Computed values

In the lab, SiO2 (amorphous, fused silica) shows a band gap of 9.0 eV (298 K). PBE+D3(BJ) gives hexagonal silicon(IV) oxide (SiO₂) (#182) a theoretical energy gap of 5.45 eV. WC gives an ultrathin sheet of Sb2 Se1 Te2 (uniaxially strained by -0.75% along a shortest lattice vector) (remark: doubtful) a hole effective mass m_h* harmonically averaged over directions of 0.570 mₑ. DFT (r2SCAN) predicts that Na2CoSnO4 (C2/m) (+1% biaxial strain in the (001) plane) (remark: doubtful) has a hole effective mass m_h* harmonically averaged over directions of 7.189 mₑ. DFT (LDA) predicts that PbBi (C2/m) has a theoretical energy gap of 0.00 eV. DFT (PBEsol) predicts that cubic Al3 In1 Ni4 (#229) has a K_0 of 164 GPa. DFT (LDA) predicts that LaScB2O6 (R-3) (+1.5% uniaxial strain along [11-20]) has a theoretical E_g (direct) of 4.547 eV. DFT (PBEsol) predicts that orthorhombic Ag1 Li3 Se2 (#67) has a CBM effective mass of 0.40 mₑ. DFT (PBE) gives Ge3Si (P-6m2) (+2% uniaxial strain along [0001], other dimensions held) a strain-induced change in total energy of 4.251 meV/atom and a uniaxial stress (+ tensile, − compressive) of 2.754 GPa.